crystal, case, functional, remark, isotropic HFCC of ²⁹Si [MHz], anisotropic part b of the silicon-29 hyperfine interaction (where A∥ = a + 2b) [MHz]
3C-SiC, "Si-site vanadium, 3C polytype, charge -1, spin 1, about Td symmetry, nucleus: Si with 4 C at 1.88 to 1.89 Å, 4.35 Å from the atom with the most spin, mean of 6 alike", DD-PBE0 on HSE06 geometries, the isotropic part lacks core polarization, -0.70, -0.19
diamond cubic Si, "interstitial Rh atom (Rh_i), charge +1, spin 1, about Td symmetry, nucleus: Si with 4 Si at 2.33 to 2.40 Å and 1 Rh at 2.48 Å, 2.48 Å from the atom with the most spin, mean of 4 alike", DD-PBE0 on HSE06 geometries, the isotropic part lacks core polarization, -6.67, 3.85